Calculated properties

crystal	symmetry	case	method	remark	defect formation energy [eV]
trigonal Ga2BAs3	P3m1	B_i (q = 0) center, 24-atom cell, from the pure elements	rev-vdW-DF2	doubtful: it includes the strain energy of another functional's geometry	2.28
rhombohedral lanthanum yttrium aluminum oxide (LaYAl2O6)	R32	V_Al (q = 0) center, 40-atom cell, from the pure elements	SevenNet-0 (machine-learned potential)	-	11.09
cubic intermetallic Li2NiIn	F-43m	Ni_Li (q = 0) center (next to 4 In and 4 Li), 32-atom cell, from the pure elements	MACE-MPA-0 (machine-learned potential)	-	0.32
tetragonal YNi2B2C (yttrium nickel borocarbide)	I4/mmm	V_B (q = 0) center, 30-atom cell, from the pure elements	r²SCAN	doubtful: it includes the strain energy of another functional's geometry	2.18
trigonal Mo2S2SeTe	P3m1	Mo_Te (q = 0) center, 24-atom cell, from the pure elements	GGA-PBEsol	doubtful: it includes the strain energy of another functional's geometry	4.27
trigonal TiSiC2	P3m1	V_C (q = 0) center (site 3 of 6), 36-atom cell, from the pure elements	r²SCAN	-	3.56
Ba2ZrSnO6	P4/mmm	neutral O vacancy (next to 2 Zr), 30-atom cell, from the pure elements	PBE+rVV10L	doubtful: it includes the strain energy of another functional's geometry	6.57
InGa2P3	I-4m2	neutral O interstitial, 30-atom cell, from the pure elements	LDA	doubtful: it includes the strain energy of another functional's geometry	-1.79
1T-niobium disulphide	-	V_Nb (q = 0) center, under +1% of biaxial strain in the (0001) plane, 27-atom cell, Nb-rich	GGA-PBE	doubtful: it includes the strain energy of another functional's geometry	4.06
orthorhombic Ge3Si5	Amm2	V_Ge (q = 0) center (site 2 of 2), 32-atom cell, Si-rich	GGA-PBE	doubtful: it includes the strain energy of another functional's geometry	2.37
rock-salt tantalum monocarbide	-	V_Ta (q = 0) center, 32-atom cell, Ta-rich	GGA-PBEsol	doubtful	4.61
CuPt-ordered AlGaAs2	R3m	neutral As-on-Al antisite, 28-atom cell, from the pure elements	GGA-PBE	-	2.24